Simulation summary

Compound  Symmetry  System  Theory  Surface formation energy [J m-2]
GaAlO3  R-3  (0001) surface, 13.4 Å film  PBE  0.90